Relaxed structures from a DFT study of these cases:
- the sublimation Yb2(dme)2(C3HF6O)6(s) → Yb2(dme)2(C3HF6O)6(g) (C3HF6O has SMILES [O-]C(C(F)(F)F)C(F)(F)F); molecular crystal, an ordered model of a disordered crystal
- the sublimation 1/2 Yb2(dme)2(C3HF6O)6(s) → YbC13F18H13O5(g) (C3HF6O has SMILES [O-]C(C(F)(F)F)C(F)(F)F); molecular crystal, an ordered model of a disordered crystal
- solid Yb2(dme)2(C3HF6O)6 (C3HF6O has SMILES [O-]C(C(F)(F)F)C(F)(F)F); molecular crystal, an ordered model of a disordered crystal
- gaseous Yb2(dme)2(C3HF6O)6 (C3HF6O has SMILES [O-]C(C(F)(F)F)C(F)(F)F); an ordered model of a disordered crystal
- gaseous YbC13F18H13O5, the monomer of Yb2(dme)2(C3HF6O)6 (C3HF6O has SMILES [O-]C(C(F)(F)F)C(F)(F)F); an ordered model of a disordered crystal

They can include metastable forms, forms that only their symmetry keeps from distorting, and reference structures, such as a clean host or a free molecule. Many lattices were held, and may come from another functional.

The crystal (YbC13F18H13O5), relaxed in rev-vdW-DF2 with the lattice free:
{"group": "P2_1/c", "cell": {"a": 9.801, "b": 18.069, "c": 13.016, "beta": 107.75}, "sites": [["C", "4e", 0.0838, 0.6652, 0.7947], ["C", "4e", 0.1381, 0.0593, 0.4423], ["C", "4e", 0.2148, 0.1038, 0.0857], ["C", "4e", 0.224, 0.0243, 0.1317], ["C", "4e", 0.2406, 0.6871, 0.8069], ["C", "4e", 0.2465, 0.5336, 0.5508], ["C", "4e", 0.2724, 0.0893, 0.4184], ["C", "4e", 0.2817, 0.7411, 0.374], ["C", "4e", 0.304, 0.1689, 0.459], ["C", "4e", 0.3175, 0.0516, 0.788], ["C", "4e", 0.334, 0.5296, 0.2685], ["C", "4e", 0.3376, 0.6126, 0.1255], ["C", "4e", 0.4398, 0.1666, 0.7989], ["F", "4e", 0.0121, 0.2143, 0.7672], ["F", "4e", 0.0158, 0.0877, 0.3715], ["F", "4e", 0.0536, 0.598, 0.7449], ["F", "4e", 0.057, 0.6602, 0.891], ["F", "4e", 0.1043, 0.113, 0.9932], ["F", "4e", 0.1316, 0.5152, 0.9317], ["F", "4e", 0.135, 0.0755, 0.5437], ["F", "4e", 0.144, 0.5305, 0.4522], ["F", "4e", 0.1853, 0.6853, 0.3367], ["F", "4e", 0.187, 0.213, 0.4341], ["F", "4e", 0.1942, 0.1529, 0.1595], ["F", "4e", 0.2419, 0.6031, 0.5903], ["F", "4e", 0.295, 0.7492, 0.9803], ["F", "4e", 0.3373, 0.1249, 0.0643], ["F", "4e", 0.3633, 0.1703, 0.5692], ["F", "4e", 0.376, 0.5268, 0.5324], ["F", "4e", 0.4018, 0.2001, 0.417], ["F", "4e", 0.4111, 0.7161, 0.3687], ["H", "4e", 0.1151, 0.0124, 0.1375], ["H", "4e", 0.2132, 0.0732, 0.7379], ["H", "4e", 0.2298, 0.6327, 0.1208], ["H", "4e", 0.2365, 0.5594, 0.2699], ["H", "4e", 0.2397, 0.7027, 0.7238], ["H", "4e", 0.2458, 0.0913, 0.3296], ["H", "4e", 0.3286, 0.0612, 0.8738], ["H", "4e", 0.3354, 0.1944, 0.7658], ["H", "4e", 0.3504, 0.6131, 0.0448], ["H", "4e", 0.4205, 0.6472, 0.1812], ["H", "4e", 0.4281, 0.5538, 0.3288], ["H", "4e", 0.4719, 0.1665, 0.8876], ["H", "4e", 0.4795, 0.6948, 0.7294], ["O", "4e", 0.3301, 0.0196, 0.228], ["O", "4e", 0.3341, 0.6313, 0.851], ["O", "4e", 0.3525, 0.5367, 0.1628], ["O", "4e", 0.3921, 0.0446, 0.4636], ["O", "4e", 0.43, 0.0912, 0.7605], ["Yb", "4e", 0.4617, 0.5389, 0.86]]}

A free molecule (26 C, 36 F, 26 H, 10 O and 2 Yb atoms), relaxed in rev-vdW-DF2:
100
pbc="F F F"
H -0.088 -2.955 -5.094
H 1.446 -2.02 -4.882
H -0.134 -1.199 -4.684
H 2.01 -3.596 1.022
H 0.205 -3.678 1.149
H 1.067 -2.109 1.355
H 0.088 2.955 5.094
H -1.446 2.02 4.882
H 0.134 1.199 4.684
H -2.01 3.596 -1.022
H -0.205 3.678 -1.149
H -1.067 2.109 -1.355
H 2.239 -3.352 -2.981
H 0.887 -4.431 -3.485
H -0.084 -4.451 -1.261
H 1.689 -4.689 -1.041
H -2.239 3.352 2.981
H -0.887 4.431 3.485
H 0.084 4.451 1.261
H -1.689 4.689 1.041
H -4.015 -2.682 -1.608
H -2.358 -0.448 -4.56
H 4.015 2.682 1.608
H 2.358 0.448 4.56
H -2.794 -1.54 0.576
H 2.794 1.54 -0.576
F -3.61 -3.82 0.679
F -2.263 -5.21 -0.356
F -4.403 -5.177 -0.854
F -2.658 -2.815 -3.868
F -1.853 -4.707 -3.108
F -4.013 -4.486 -3.446
F -4.104 -0.301 -2.511
F -3.818 1.869 -2.718
F -4.577 0.689 -4.407
F -2.523 1.965 -5.658
F -0.515 1.17 -5.267
F -1.388 2.654 -3.908
F 3.61 3.82 -0.679
F 2.263 5.21 0.356
F 4.403 5.177 0.854
F 2.658 2.815 3.868
F 1.853 4.707 3.108
F 4.013 4.486 3.446
F 4.104 0.301 2.511
F 3.818 -1.869 2.718
F 4.577 -0.689 4.407
F 2.523 -1.965 5.658
F 0.515 -1.17 5.267
F 1.388 -2.654 3.908
F -3.346 1.078 -0.108
F -4.688 -0.085 1.178
F -3.299 1.369 2.064
F -3.388 -1.457 3.198
F -1.468 -2.341 2.61
F -1.535 -0.281 3.357
F 3.346 -1.078 0.108
F 4.688 0.085 -1.178
F 3.299 -1.369 -2.064
F 3.388 1.457 -3.198
F 1.468 2.341 -2.61
F 1.535 0.281 -3.357
O -1.982 -2.546 -1.193
O -1.423 0.101 -2.788
O 1.982 2.546 1.193
O 1.423 -0.101 2.788
O 0.383 -2.437 -3.131
O 0.963 -2.785 -0.59
O -0.383 2.437 3.131
O -0.963 2.785 0.59
O -1.139 -0.303 0.616
O 1.139 0.303 -0.616
C 0.405 -2.139 -4.543
C 1.063 -3.068 0.827
C -0.405 2.139 4.543
C -1.063 3.068 -0.827
C -3.341 -4.392 -0.533
C -2.907 -3.841 -2.997
C -3.697 0.68 -3.369
C -1.68 1.565 -4.667
C 3.341 4.392 0.533
C 2.907 3.841 2.997
C 3.697 -0.68 3.369
C 1.68 -1.565 4.667
C -3.432 0.426 1.076
C -2.203 -1.2 2.589
C 3.432 -0.426 -1.076
C 2.203 1.2 -2.589
C 1.177 -3.601 -2.818
C 0.908 -3.988 -1.383
C -1.177 3.601 2.818
C -0.908 3.988 1.383
C -3.074 -3.276 -1.568
C -2.251 0.392 -3.838
C 3.074 3.276 1.568
C 2.251 -0.392 3.838
C -2.372 -0.695 1.149
C 2.372 0.695 -1.149
Yb -0.5 -1.101 -1.399
Yb 0.5 1.101 1.399

A free molecule (26 C, 36 F, 26 H, 10 O and 2 Yb atoms), relaxed in rev-vdW-DF2:
100
pbc="F F F"
H 5.655 1.476 0.668
H 5.383 0.404 -0.764
H 4.745 -0.072 0.841
H 0.351 3.362 -2.566
H -0.018 3.789 -0.846
H -0.531 2.201 -1.526
H -5.655 -1.476 -0.668
H -5.383 -0.404 0.764
H -4.745 0.072 -0.841
H -0.351 -3.362 2.566
H 0.018 -3.789 0.846
H 0.531 -2.201 1.526
H 4.104 2.081 -2.007
H 4.686 3.178 -0.701
H 2.442 3.933 -0.172
H 2.561 3.94 -1.97
H -4.104 -2.081 2.007
H -4.686 -3.178 0.701
H -2.442 -3.933 0.172
H -2.561 -3.94 1.97
H 1.69 2.769 3.927
H 4.076 -0.387 3.11
H -1.69 -2.769 -3.927
H -4.076 0.387 -3.11
H -0.507 2.015 2.487
H 0.507 -2.015 -2.487
F -0.104 4.378 2.998
F 1.452 5.227 1.706
F 1.618 5.406 3.89
F 4.07 2.105 2.989
F 3.995 3.992 1.874
F 3.939 4.007 4.071
F 1.808 0.278 4.419
F 1.453 -1.892 4.433
F 3.261 -1.062 5.366
F 4.402 -2.946 3.754
F 4.582 -2.405 1.634
F 2.735 -3.329 2.375
F 0.104 -4.378 -2.998
F -1.452 -5.227 -1.706
F -1.618 -5.406 -3.89
F -4.07 -2.105 -2.989
F -3.995 -3.992 -1.874
F -3.939 -4.007 -4.071
F -1.808 -0.278 -4.419
F -1.453 1.892 -4.433
F -3.261 1.062 -5.366
F -4.402 2.946 -3.754
F -4.582 2.405 -1.634
F -2.735 3.329 -2.375
F -0.748 -0.573 3.414
F -1.826 1.087 4.356
F -2.868 -0.251 2.959
F -3.083 2.774 2.567
F -1.96 3.153 0.72
F -3.31 1.43 0.84
F 0.748 0.573 -3.414
F 1.826 -1.087 -4.356
F 2.868 0.251 -2.959
F 3.083 -2.774 -2.567
F 1.96 -3.153 -0.72
F 3.31 -1.43 -0.84
O 1.559 2.429 1.88
O 2.394 -0.601 1.911
O -1.559 -2.429 -1.88
O -2.394 0.601 -1.911
O 3.707 1.444 -0.073
O 1.487 2.357 -1.134
O -3.707 -1.444 0.073
O -1.487 -2.357 1.134
O -0.666 0.612 0.977
O 0.666 -0.612 -0.977
C 4.959 0.774 0.183
C 0.243 2.976 -1.541
C -4.959 -0.774 -0.183
C -0.243 -2.976 1.541
C 1.244 4.572 2.884
C 3.494 3.347 2.972
C 2.417 -0.94 4.304
C 3.715 -2.441 2.692
C -1.244 -4.572 -2.884
C -3.494 -3.347 -2.972
C -2.417 0.94 -4.304
C -3.715 2.441 -2.692
C -1.678 0.388 3.199
C -2.408 2.178 1.552
C 1.678 -0.388 -3.199
C 2.408 -2.178 -1.552
C 3.861 2.519 -1.025
C 2.572 3.305 -1.067
C -3.861 -2.519 1.025
C -2.572 -3.305 1.067
C 1.956 3.2 2.935
C 3.172 -1.017 2.955
C -1.956 -3.2 -2.935
C -3.172 1.017 -2.955
C -1.238 1.314 2.044
C 1.238 -1.314 -2.044
Yb 1.558 0.77 0.625
Yb -1.558 -0.77 -0.625

A free molecule (13 C, 18 F, 13 H, 5 O and 1 Yb atoms), relaxed in rev-vdW-DF2:
50
pbc="F F F"
H -1.753 0.835 -3.449
H -0.905 -0.753 -3.607
H -0.032 0.667 -2.924
H -2.928 -2.819 1.878
H -2.537 -1.142 2.441
H -1.228 -2.37 2.292
H -2.504 -1.885 -2.096
H -3.425 -0.337 -2.155
H -3.28 -0.086 0.301
H -3.904 -1.735 -0.076
H -0.306 2.804 2.334
H 1.659 2.834 -1.347
H 1.753 -3.7 1.604
F -1.584 1.389 4.11
F -3.291 1.398 2.734
F -2.562 3.286 3.597
F -0.792 3.151 -0.228
F -2.845 2.519 0.207
F -2.036 4.344 1.131
F 2.268 2.342 1.171
F 3.94 1.163 0.381
F 3.817 3.315 -0.046
F 3.871 2.684 -2.722
F 2.195 1.493 -3.496
F 3.801 0.517 -2.366
F 3.788 -1.926 1.668
F 3.984 -3.715 0.412
F 3.438 -1.782 -0.495
F 1.832 -4.269 -1.181
F -0.054 -4.118 -0.084
F 0.674 -2.393 -1.241
O -0.812 0.983 1.475
O 1.384 0.823 -0.918
O 1.079 -1.766 1.26
O -1.404 -0.175 -1.656
O -1.897 -1.633 0.505
C -1.001 0.165 -3.005
C -2.177 -2.014 1.873
C -2.165 2.085 3.095
C -1.728 3.072 0.768
C 3.087 2.173 0.083
C 3.047 1.639 -2.429
C 3.259 -2.571 0.6
C 1.086 -3.455 -0.411
C -2.649 -0.903 -1.612
C -3.036 -1.058 -0.162
C -1.163 2.222 1.928
C 2.21 1.886 -1.156
C 1.765 -2.878 0.855
Yb 0.063 -0.306 0.158

A free molecule (13 C, 18 F, 13 H, 5 O and 1 Yb atoms), relaxed in rev-vdW-DF2:
50
pbc="F F F"
H 2.243 2.023 2.276
H 0.983 1.144 3.234
H 0.504 2.131 1.808
H 2.256 -3.771 -0.674
H 2.286 -2.413 -1.872
H 0.718 -3.161 -1.398
H 2.075 -1.188 2.571
H 3.34 -0.013 2.056
H 3.26 -0.81 -0.265
H 3.449 -2.242 0.815
H 0.739 1.827 -3.364
H -3.449 1.55 0.387
H -2.286 -3.768 -0.509
F 1.593 -0.361 -4.478
F 3.25 -0.325 -3.043
F 3.039 1.289 -4.522
F 1.334 2.858 -0.998
F 3.182 1.686 -1.114
F 2.768 3.241 -2.615
F -2.685 0.837 2.856
F -1.661 2.774 2.9
F -3.841 2.688 2.625
F -2.29 3.16 -1.271
F -1.156 3.948 0.432
F -3.34 4.185 0.364
F -3.725 -1.061 0.735
F -4.084 -1.912 -1.257
F -4.502 -3.112 0.531
F -1.025 -1.74 1.777
F -2.441 -3.345 2.302
F -0.563 -3.837 1.293
O 0.765 0.342 -1.916
O -1.416 1.157 0.466
O -1.378 -1.924 -0.802
O 1.414 0.356 1.339
O 1.535 -1.942 0.028
C 1.282 1.489 2.231
C 1.722 -2.886 -1.054
C 2.342 0.463 -3.696
C 2.195 2.26 -1.871
C -2.67 2.078 2.294
C -2.317 3.33 0.083
C -3.639 -2.204 -0.009
C -1.59 -2.946 1.337
C 2.446 -0.572 1.732
C 2.779 -1.414 0.525
C 1.419 1.227 -2.721
C -2.485 1.954 0.764
C -2.193 -2.747 -0.078
Yb -0.18 -0.304 -0.23
